Cu₂SiSe₂S (space group #9); DFT-HSE06; computed band-gap energy 1.8 eV
AlGaEuS₄ (space group #40); DFT-r2SCAN (remark: the magnetic order is undecided); max. atomic moment 6.89 μ_B; saturation magnetization 0.50 T; FM stabilisation energy against the most favourable competing order 0.0 meV per magnetic atom
SnPdZr (space group #216); DFT-r2SCAN; density 8.18 g/cm3; formation energy with respect to competing phases -164 meV/atom; cohesive energy 5.21 eV per atom; vs experimental value: density 8.32 g/cm³ (AgAsMg type, powder, X-ray density)
HgZn3 (space group R-3m); r2SCAN+rVV10; average volume per atom 17 Å³/atom